disodium hydrogen phosphate (Na2HPO4) (space group P21/c), 300 K by r²SCAN → single-grain lattice thermal conductivity κ_l (a axis, 100 nm grain) 1.1 W/(m·K), κ_L along b in a single 100 nm grain 1.9 W/(m·K), c-axis lattice thermal conductivity of a single 100 nm grain 1.1 W/(m·K)